1. bare RuAl(110), Nb atom (in Cl3Nb; bonded to 3 Cl, and to 2 Ru and 2 Al of the surface) of reacted NbCl5 (split into Cl3Nb (on Al and Ru) and 2 × Cl (on Al and Ru)), coverage 1.00 per nm²: RPBE ΔSCF on r²SCAN+rVV10 geometries (remark: its lab check passed, but had no case like this; its calibration, in a metal, may not carry over; other products may be lower; less sure for a transition metal in a compound) binding energy E_b of the niobium 3d5/2 level with respect to the Fermi energy after calibration to one experimental line 204.34 eV
2. clean Nb(110), surface Nb atom (bonded to 10 Nb; level with the surface's top heavy atom; one of 16 alike): r²SCAN ΔSCF on r²SCAN+rVV10 geometries (remark: its lab check passed, but had no case like this) binding energy E_b of the niobium 3d5/2 level with respect to the Fermi energy after calibration to one experimental line 202.59 eV, ΔE_B(Nb 3d5/2) relative to the substrate line 0.33 eV, initial-state contribution to the substrate-referenced niobium 3d5/2 binding-energy shift 0.45 eV, final-state component of the Nb 3d5/2 CLS (referenced to the substrate line) -0.12 eV
3. α-cristobalite SiO2(101) with 4.9 single silanols per nm², Nb atom (in C16H41N4Nb; bonded to 4 N, and to O of the surface) of reacted Nb(NtBu)(NEt2)3 (turned into C16H41N4Nb (with H2 from the slab, on O)), coverage 0.61 per nm²: PBEsol ΔSCF on r²SCAN+rVV10 geometries (remark: its lab check passed, but had no case like this; its calibration, in a metal, may not carry over; other products may be lower; less sure for a transition metal in a compound) Nb 3d5/2 binding energy (referenced to the vacuum level of the adsorbate-free surface, calibrated to one measured line) 210.96 eV
4. gaseous (tert-butylimido)tris(diethylamido)niobium (Nb(NtBu)(NEt2)3), Nb atom (bonded to 4 N), isolated gas-phase molecule: HSE06 ΔSCF on r²SCAN+rVV10 geometries (remark: its lab check passed, but lacked some of these elements; its calibration, in a metal, may not carry over; less sure for a transition metal in a compound) Nb 3d5/2 ionization potential (IP, relative to vacuum, aligned to one experimental line) 209.61 eV
5. amorphous Al2O3 with 7.2 OH per nm², Nb atom (bonded to 5 Cl, and to O of the surface) of intact adsorbed NbCl5, coverage 0.90 per nm²: PBEsol ΔSCF on r²SCAN+rVV10 geometries (remark: its lab check passed, but had no case like this; one small patch, and a learned potential made the glass; the surface is metastable, as it has a lower form; its calibration, in a metal, may not carry over; less sure, as electrons probably drifted into a level that the hole pulls down; less sure for a transition metal in a compound) Nb 3d5/2 binding energy (referenced to the vacuum level of the adsorbate-free surface, calibrated to one measured line) 212.36 eV